According to ωB97M-V/SMD//B3LYP-D4, the second intermediate in the aqueous cleavage of the Si-Si bond of SiF3-Si(OH)3 (a cluster model of silicon) by HF2⁻ (3 further explicit waters, etchant at 1 mol/L, associative path; at this point: adduct) has a Wiberg bond order (WBO) of the silicon–silicon bond to the leaving group of 0.76, an IAO net charge q(Si) of the central atom of 1.66 e and an IAO charge on the leaving Si of 1.31 e.